compound	space group	functional	average volume per atom [Å3/atom]
NbRh2Co	Ama2	PET-OMat-S (machine-learned potential)	14.0